Task: estimate the HSE06 ΔSCF on r2SCAN+rVV10 geometries result for an Al atom (in AlCl; bonded to Cl, and to 3 O of the surface) of the adsorbed product of the step O-H* + O-AlMeCl* → (O)2AlCl* + CH4 (earlier: AlMe2Cl monomer binds at O-H and loses Me as CH4) on OH-terminated amorphous InGaZnO4 (6.9 OH nm⁻²) (at a coverage of 0.86/nm²) (remark: its lab check passed, but had no case like this; one small patch, and a learned potential made the glass; the surface is metastable, as it has a lower form; its calibration, in a metal, may not carry over; the product may have lower forms).
Answer: Al 2p3/2 BE (vs. E_vac of the adsorbate-free surface, one-point calibration to experiment) 78.34 eV

Q: What does HSE06 ΔSCF on r2SCAN+rVV10 geometries give for an Al atom (in C2H6Al; bonded to 2 C, and to 2 O of the surface) of reacted AlMe3 (split into C2H6Al (on O) and C2H6 (with CH3 from the slab, with no bond to the surface)) on (101) facet of SiO2 in the α-cristobalite phase capped with 4.9 OCH3 per nm² (at a coverage of 0.61/nm²) (remark: its lab check passed, but had no case like this; its calibration, in a metal, may not carry over; other products may be lower)?
A: The Al 2p3/2 BE (vs. E_vac of the adsorbate-free surface, one-point calibration to experiment) is 77.76 eV.

Q: What does HSE06 ΔSCF on r2SCAN+rVV10 geometries give for an Al atom (bonded to 3 Cl, and to 2 O of the surface) of intact adsorbed AlCl3 on clean monoclinic HfO2(001) slab (at a coverage of 0.95/nm²) (remark: its lab check passed, but had no case like this; the surface is metastable, as it has a lower form; its calibration, in a metal, may not carry over; at best metastable, as a reacted form is lower)?
A: The Al 2p3/2 BE (vs. E_vac of the adsorbate-free surface, one-point calibration to experiment) is 79.78 eV.

Task: estimate the RPBE ΔSCF on r2SCAN+rVV10 geometries result for a surface Al atom (bonded to 7 Al, and to N and O of the adsorbate; 0.3 Å above the adsorbate-free surface's top heavy atom) beside reacted NO (split into N (on Al) and O (on Al)) on bare (111)-oriented aluminum surface (at a coverage of 0.91/nm²) (remark: its lab check passed, but had no case like this; other products may be lower).
Answer: binding energy of the Al 2p3/2 photoemission line (zero at the Fermi level, calibrated using one measured line) 73.17 eV and binding energy offset of the aluminum 2p3/2 photoemission peak from the substrate's own peak 0.52 eV

Q: What does r2SCAN ΔSCF on r2SCAN+rVV10 geometries give for a surface Al atom (bonded to 3 N, and to Cl of the adsorbate; 0.1 Å below the adsorbate-free surface's top heavy atom; one of 2 alike) beside intact adsorbed Si2Cl6 on AlN(10-10) (clean surface) (at a coverage of 1.08/nm²) (remark: its lab check passed, but had no case like this; its calibration, in a metal, may not carry over; at best metastable, as a reacted form is lower)?
A: The Al 2p3/2 BE (vs. E_vac of the adsorbate-free surface, one-point calibration to experiment) is 78.24 eV.

Q: What does PBEsol ΔSCF on r2SCAN+rVV10 geometries give for a surface Al atom (bonded to 4 O, and to Cl of the adsorbate; 1.0 Å below the adsorbate-free surface's top heavy atom) beside reacted ZrCl4 (split into Cl3Zr (on Al and O) and Cl (on Al)) on bare amorphous Al2O3 (coverage 0.90 per nm²) (remark: its lab check passed, but had no case like this; one small patch, and a learned potential made the glass; its calibration, in a metal, may not carry over; other products may be lower)?
A: The Al 2p3/2 BE (vs. E_vac of the adsorbate-free surface, one-point calibration to experiment) is 80.09 eV.

Task: estimate the HSE06 ΔSCF on r2SCAN+rVV10 geometries result for an Al atom (in AlCl2; bonded to 2 Cl, and to 3 O of the surface) of the adsorbed product of the step O-H* + AlCl3 → O-AlCl2* + HCl on hydroxylated (010) face of beta-Ga2O3 bearing 5.8 terminal and 5.8 bridging OH groups per square nanometer (at a coverage of 0.73/nm²) (remark: its lab check passed, but had no case like this; its calibration, in a metal, may not carry over; the product may have lower forms).
Answer: Al 2p3/2 BE (vs. E_vac of the adsorbate-free surface, one-point calibration to experiment) 79.83 eV